DFT (r2SCAN) run on Li5Ag5Sc6In4O20 (C2/m) finished: atomic volume = 12.3 Å^3/atom